vdW-DF2 gives HNMe2 adsorbed on bare θ-TaN(0001), ending in Ta (coverage 1.12 per nm², intact) (remark: the surface is metastable, as it has a lower form) a shortest N(adsorbate)-Ta(surface) bond length of 2.44 Å.